At the vdW-DF3-opt2 level, substitutional Ag on the Li site (site 2 of 2) in hexagonal lithium peroxide [P6_3/mmc] (1-in-16 replacement) shows a substitutional energy of 5.94 eV.

According to r2SCAN meta-GGA, monoclinic CsRbBi2S4 (cesium rubidium bismuth sulfide) [C2] (remark: doubtful) has a directionally averaged hole effective mass (harmonic mean) of 5.439 m_e.